DFT results

a-Si$_{3}$N$_{4}$ with an areal density of 4.3 per nm² for NH$_{2}$ and 4.3 per nm² for NH, reaction CoCp(CO)2 → Co(C5H5)(CO)* + CO (CoCp(CO)2 = dicarbonyl(cyclopentadienyl)cobalt), 1.16 nm² cell, gas at 10 Pa; transition-state theory on HSE06-D3(BJ)//r²SCAN+rVV10 (remark: r2SCAN+rVV10 missed its lab check on sticking probabilities; a spin crossing wasn't calculated; its edge-sharing tetrahedra may be unusually reactive; its electronic state is in doubt; one patch of a glass that a learned potential made; the slab has a lower form; with estimated vibrations); log10 of the net rate per site in s⁻¹, ignoring competing reactions (150 °C) -7.0; log10 of the net rate per site in s⁻¹, ignoring competing reactions (250 °C) -6.1; log10 of the net rate per site in s⁻¹, ignoring competing reactions (350 °C) -5.4; log10 of the net rate per site in s⁻¹, ignoring competing reactions (450 °C) -4.9
amorphous TiO$_{2}$ with 4.1 OH/nm², reaction O-H* + HfCl4 → O-HfCl3* + HCl at a full inhibitor layer of butylphosphonic acid (bound by BuPO3H2 + OH* → PC4H10O3* + H2O; 3.4 per nm²), 1.46 nm² cell, gas at 10 Pa; transition-state theory on optB88-vdW//r²SCAN+rVV10 (remark: not checked against measurements; a surface atom is drawn up, over an unknown barrier; from a constrained structure, not a true saddle; one patch of a glass that a learned potential made; other bonds change too; with estimated vibrations); log10 of the net rate per site in s⁻¹, ignoring competing reactions (150 °C) -24.8; log10 of the net rate per site in s⁻¹, ignoring competing reactions (250 °C) -17.6; log10 of the net rate per site in s⁻¹, ignoring competing reactions (350 °C) -13.1